Crystal, Case, Theory, Remark, Result
the reaction MoH2(cyclo[C(CH2CH2)CHCHCHCH])(EtCp)* → MoH2(EtCp)* + cyclo[C(CH2CH2)CHCHCHCH]* on Mo(110), -, harmonic transition-state theory on optB88-vdW//rev-vdW-DF2, the same calculation in rev-vdW-DF2 missed its lab check on barriers, base-10 logarithm of the forward reaction rate constant in s⁻¹ at 200 °C 10.3; base-10 logarithm of the forward reaction rate constant in s⁻¹ at 300 °C 10.8; base-10 logarithm of the forward reaction rate constant in s⁻¹ at 400 °C 11.1; log10 of the backward rate constant in site⁻¹ s⁻¹ at 300 °C and unit coverages 6.5
the reaction TiCp(NH)Cl2* → TiCpNCl2* + H* on N/Ti-terminated TiN(100), -, harmonic transition-state theory on r²SCAN+rVV10//rev-vdW-DF2, the same calculation in rev-vdW-DF2 missed its lab check on barriers, base-10 logarithm of the forward reaction rate constant in s⁻¹ at 200 °C 2.9; base-10 logarithm of the forward reaction rate constant in s⁻¹ at 300 °C 4.6; base-10 logarithm of the forward reaction rate constant in s⁻¹ at 400 °C 5.8; log10 of the backward rate constant in site⁻¹ s⁻¹ at 300 °C and unit coverages 7.2
elementary step Al(CH3)2BrCl* + TiBr3* → Ti(CH3)Br3* + Al(CH3)BrCl* on Al-terminated Al3Ti(110), -, harmonic transition-state theory on r²SCAN+rVV10//rev-vdW-DF2, "the same calculation in rev-vdW-DF2 missed its lab check on barriers; may include the slab's own magnetism; the program warned about an electronic state; the saddle is only one stage's, and another may be higher; DFT didn't follow the whole path", log10 of the forward reaction rate per site in s⁻¹ at unit coverages and 200 °C 1.0; log10 of the forward reaction rate per site in s⁻¹ at unit coverages and 300 °C 2.9; log10 of the forward reaction rate per site in s⁻¹ at unit coverages and 400 °C 4.2
CH3* → CH2* + H* on CH3-precovered Ru(0001) (6.9 CH3/nm²), 1.02 nm² cell, harmonic transition-state theory on r²SCAN+rVV10//rev-vdW-DF2, the same calculation in rev-vdW-DF2 missed its lab check on clean surfaces' barriers, base-10 logarithm of the forward reaction rate constant in s⁻¹ at 200 °C 6.6; base-10 logarithm of the forward reaction rate constant in s⁻¹ at 300 °C 7.7; base-10 logarithm of the forward reaction rate constant in s⁻¹ at 400 °C 8.5; log10 of the backward rate constant in site⁻¹ s⁻¹ at 300 °C and unit coverages 8.2
elementary step RhCl(CO)2* + * → Rh(CO)2* + Cl* on Rh(111), -, harmonic transition-state theory on r²SCAN+rVV10//rev-vdW-DF2, the same calculation in rev-vdW-DF2 missed its lab check on barriers; the slab's lower magnetic state isn't used, base-10 logarithm of the forward reaction rate constant in s⁻¹ at 200 °C 9.9; base-10 logarithm of the forward reaction rate constant in s⁻¹ at 300 °C 10.3; base-10 logarithm of the forward reaction rate constant in s⁻¹ at 400 °C 10.7; log10 of the backward rate constant in site⁻¹ s⁻¹ at 300 °C and unit coverages 8.2; log₁₀ of the surface reaction probability per collision from the gas phase at 300 °C 0.0
the reaction Mo(NH)F2* → MoF2* + NH* on Mo/N-terminated β-Mo2N(001), -, harmonic transition-state theory on r²SCAN+rVV10//rev-vdW-DF2, the same calculation in rev-vdW-DF2 missed its lab check on barriers, base-10 logarithm of the forward reaction rate constant in s⁻¹ at 200 °C 0.1; base-10 logarithm of the forward reaction rate constant in s⁻¹ at 300 °C 2.5; base-10 logarithm of the forward reaction rate constant in s⁻¹ at 400 °C 4.1; log10 of the backward rate constant in site⁻¹ s⁻¹ at 300 °C and unit coverages 4.9
the reaction RhH(PF3)* → Rh(PF3)* + H* on Al/Rh-terminated RhAl(110), -, harmonic transition-state theory on RPBE//rev-vdW-DF2, -, base-10 logarithm of the forward reaction rate constant in s⁻¹ at 200 °C 11.0; base-10 logarithm of the forward reaction rate constant in s⁻¹ at 300 °C 11.4; base-10 logarithm of the forward reaction rate constant in s⁻¹ at 400 °C 11.7; log10 of the backward rate constant in site⁻¹ s⁻¹ at 300 °C and unit coverages 12.8
elementary step CH3CHCH* → CH3CHC* + H* at the Al/Co-terminated (110) surface of CoAl, -, harmonic transition-state theory on RPBE//rev-vdW-DF2, -, base-10 logarithm of the forward reaction rate constant in s⁻¹ at 200 °C 11.4; base-10 logarithm of the forward reaction rate constant in s⁻¹ at 300 °C 11.9; base-10 logarithm of the forward reaction rate constant in s⁻¹ at 400 °C 12.2; log10 of the backward rate constant in site⁻¹ s⁻¹ at 300 °C and unit coverages 6.5
reaction CCHCH2CH(O)CHC* + O* → CCHCH(O)CH2CC* + OH* on the W(110) surface, -, harmonic transition-state theory on r²SCAN+rVV10//rev-vdW-DF2, the same calculation in rev-vdW-DF2 missed its lab check on barriers, log10 of the forward reaction rate per site in s⁻¹ at unit coverages and 200 °C -3.2; log10 of the forward reaction rate per site in s⁻¹ at unit coverages and 300 °C -0.4; log10 of the forward reaction rate per site in s⁻¹ at unit coverages and 400 °C 1.6; log10 of the backward rate constant in site⁻¹ s⁻¹ at 300 °C and unit coverages 1.7
elementary step Al(C2H5)Cl2* → AlCl2* + C2H5* on NiAl(110) with mixed Al/Ni termination, -, harmonic transition-state theory on RPBE//rev-vdW-DF2, -, base-10 logarithm of the forward reaction rate constant in s⁻¹ at 200 °C 4.7; base-10 logarithm of the forward reaction rate constant in s⁻¹ at 300 °C 6.0; base-10 logarithm of the forward reaction rate constant in s⁻¹ at 400 °C 6.9; log10 of the backward rate constant in site⁻¹ s⁻¹ at 300 °C and unit coverages 9.2; log₁₀ of the surface reaction probability per collision from the gas phase at 300 °C -6.7
reaction cyclo[CH2CH2CH2CHCH2CH2CHCH]* → cod* + H* on Si-terminated IrSi(011) (axes b < a < c), "cod: 1,5-cyclooctadiene", harmonic transition-state theory on RPBE//rev-vdW-DF2, -, base-10 logarithm of the forward reaction rate constant in s⁻¹ at 200 °C 1.8; base-10 logarithm of the forward reaction rate constant in s⁻¹ at 300 °C 3.8; base-10 logarithm of the forward reaction rate constant in s⁻¹ at 400 °C 5.2; log10 of the backward rate constant in site⁻¹ s⁻¹ at 300 °C and unit coverages 8.9
"dissociation of Cl from adsorbed SiCl3OC(CH3)(CHC(CH3)(O)), leaving SiCl2OC(CH3)(CHC(CH3)(O))* with Cl* also adsorbed, on the Co/Si-terminated (100) facet of CoSi", -, harmonic transition-state theory on rev-vdW-DF2, "this method missed its lab check on barriers; a lower, chelated state may have been missed", base-10 logarithm of the forward reaction rate constant in s⁻¹ at 200 °C 5.8; base-10 logarithm of the forward reaction rate constant in s⁻¹ at 300 °C 7.0; base-10 logarithm of the forward reaction rate constant in s⁻¹ at 400 °C 7.9